Formula  Symmetry  Method  Result
As2CaO6  P-31m, No. 162  r2SCAN  Ca RMS displacement per axis at 0 K 0.048 angstrom; As RMS displacement per axis at 0 K 0.032 angstrom; O RMS displacement per axis at 0 K 0.052 angstrom
Ba7Sn(BO3)6  R-3  r2SCAN  Ba RMS displacement per axis at 0 K 0.039 angstrom; Sn RMS displacement per axis at 0 K 0.032 angstrom; B RMS displacement per axis at 0 K 0.055 angstrom; O RMS displacement per axis at 0 K 0.062 angstrom
Cs2F6V  Immm, No. 71  r2SCAN+U  Cs RMS displacement per axis at 0 K 0.051 angstrom; V RMS displacement per axis at 0 K 0.049 angstrom; F RMS displacement per axis at 0 K 0.077 angstrom
Ag3FeO8V2  C2/c, No. 15  r2SCAN+U  Ag RMS displacement per axis at 0 K 0.052 angstrom; Fe RMS displacement per axis at 0 K 0.042 angstrom; V RMS displacement per axis at 0 K 0.040 angstrom; O RMS displacement per axis at 0 K 0.063 angstrom
CdK6Te4  P63mc, No. 186  r2SCAN+rVV10  K RMS displacement per axis at 0 K 0.071 angstrom; Cd RMS displacement per axis at 0 K 0.047 angstrom; Te RMS displacement per axis at 0 K 0.048 angstrom
Bi2O12S3  C2/c, No. 15  r2SCAN  Bi RMS displacement per axis at 0 K 0.035 angstrom; S RMS displacement per axis at 0 K 0.044 angstrom; O RMS displacement per axis at 0 K 0.066 angstrom
CaTi4(AsO4)6  R-3  r2SCAN  Ca RMS displacement per axis at 0 K 0.059 angstrom; Ti RMS displacement per axis at 0 K 0.040 angstrom; As RMS displacement per axis at 0 K 0.036 angstrom; O RMS displacement per axis at 0 K 0.062 angstrom
As2BaCa2  P-3m1, No. 164  r2SCAN+rVV10  Ba RMS displacement per axis at 0 K 0.042 angstrom; Ca RMS displacement per axis at 0 K 0.053 angstrom; As RMS displacement per axis at 0 K 0.046 angstrom
CsHgPrSe3  Cmcm, No. 63  r2SCAN+rVV10  Cs RMS displacement per axis at 0 K 0.051 angstrom; Pr RMS displacement per axis at 0 K 0.040 angstrom; Hg RMS displacement per axis at 0 K 0.043 angstrom; Se RMS displacement per axis at 0 K 0.045 angstrom
Cu2GaF6  Pnnm  r2SCAN  Cu RMS displacement per axis at 0 K 0.049 angstrom; Ga RMS displacement per axis at 0 K 0.041 angstrom; F RMS displacement per axis at 0 K 0.067 angstrom
BaRh2B2  I4/mmm  r2SCAN  Ba RMS displacement per axis at 0 K 0.039 angstrom; Rh RMS displacement per axis at 0 K 0.033 angstrom; B RMS displacement per axis at 0 K 0.061 angstrom
CsF3OV  Pbam, No. 55  r2SCAN+U  Cs RMS displacement per axis at 0 K 0.048 angstrom; V RMS displacement per axis at 0 K 0.043 angstrom; O RMS displacement per axis at 0 K 0.075 angstrom; F RMS displacement per axis at 0 K 0.068 angstrom
BaGd2O4  Fd-3m, No. 227  r2SCAN  Ba RMS displacement per axis at 0 K 0.037 angstrom; Gd RMS displacement per axis at 0 K 0.032 angstrom; O RMS displacement per axis at 0 K 0.059 angstrom
CsAuS  Cmcm  r2SCAN+rVV10  Cs RMS displacement per axis at 0 K 0.051 angstrom; Au RMS displacement per axis at 0 K 0.043 angstrom; S RMS displacement per axis at 0 K 0.060 angstrom
HfO6SbY  P-31c, No. 163  r2SCAN  Y RMS displacement per axis at 0 K 0.036 angstrom; Hf RMS displacement per axis at 0 K 0.029 angstrom; Sb RMS displacement per axis at 0 K 0.029 angstrom; O RMS displacement per axis at 0 K 0.054 angstrom
Fe2MoO4  C2/m, No. 12  r2SCAN+U  Fe RMS displacement per axis at 0 K 0.040 angstrom; Mo RMS displacement per axis at 0 K 0.033 angstrom; O RMS displacement per axis at 0 K 0.054 angstrom